At the r2SCAN+D4 level, Tl on the In site in rhombohedral AgInSe2 (silver indium selenide) (space group R-3m) (substitution level 1/7) shows a computed HOMO-LUMO gap of 0.000 eV.
At the HSE06 level, P on the O site (site 5 of 5) in triclinic H2CuSeO5 (space group P-1) (substitution level 1/20) shows a computed HOMO-LUMO gap of 1.303 eV, a total spin magnetic moment of the cell of 5 Bohr magnetons and a highest spin moment of any atom of 0.800 Bohr magnetons.
At the LDA level, a neutral Te vacancy (site 4 of 5) in Ge2Sb4S3Te5 (space group Cm) (42-atom cell) shows a computed HOMO-LUMO gap of 0.000 eV.
According to LDA, trigonal ordered WSSe0.5Te0.5 (space group P3m1) has a computed HOMO-LUMO gap of 0.079 eV.
According to BEEF-vdW, cubic Mn2CoAl (space group F-43m) (remark: doubtful: the moment doesn't fit the electron count, so bands are partly filled on this k-mesh) has a computed HOMO-LUMO gap of 0.000 eV.
At the PBEsol level, orthorhombic ordered PbS0.75Se0.25 (space group Cmmm) shows a computed HOMO-LUMO gap of 0.122 eV.
At the r2SCAN level, Ge substituting for Sn in Cu2HgSnS4 (space group I-42m) (1 in 4) shows a computed HOMO-LUMO gap of 0.055 eV.
At the r2SCAN+D3(BJ) level, a neutral Al-on-Ga antisite defect (site 1 of 5) in monoclinic Ga5AlAsSb5 (space group Pm) (24-atom host supercell) shows a computed HOMO-LUMO gap of 0.191 eV.